Simulation summary

PBEsol+DMFT gives Mn2ZnC (space group R3m, no. 160) a calculated bandgap of 0.00 eV.